Simulation summary

gas-phase Hf(SiCl3)Cl3 fragmenting into Hf(SiCl3)Cl2 and atomic chlorine by PBE0-D3(BJ)//ωB97X-D3(BJ) (remark: not checked against measurements) -> bond dissociation energy at 0 K 5.40 eV
aqueous-phase reaction between NH2OH and SiH2(SiH3)2 forming SiH(ONH2)(SiH3)2 and H2, pure water as a continuum only, non-dissociated solutes at 1 mol/L by ωB97M-V/SMD//B3LYP-D4 (remark: checked against only a few measurements) -> Gibbs energy of reaction at 25 °C -34.4 kJ/mol, electronic energy of reaction -33.2 kJ/mol
intermediate of the gas-phase ligand exchange Ru(C2H5)Cp(CO)2 + AlH3 → RuH(C2H5)(CO)2 + AlH2Cp, total spin 0, having both the existing and the new bonds by ωB97M-V//ωB97X-D3(BJ) (remark: not checked against measurements) -> enthalpy at 298 K relative to the separated reactants -68.4 kJ/mol
reaction Hdmap* → dmap* + H* on Al/Ni-terminated NiAl(110), Hdmap: 1-dimethylamino-2-propanol, dmap: 1-dimethylamino-2-propoxide by harmonic transition-state theory on RPBE//rev-vdW-DF2 -> log10 of the forward rate constant in s⁻¹ (200 °C) 4.9, log10 of the forward rate constant in s⁻¹ (300 °C) 6.1, log10 of the forward rate constant in s⁻¹ (400 °C) 7.0, log10 of the backward rate constant in s⁻¹ (300 °C, per site at unit coverages) 4.9, log10 of the reaction probability per collision from the gas (300 °C) -10.8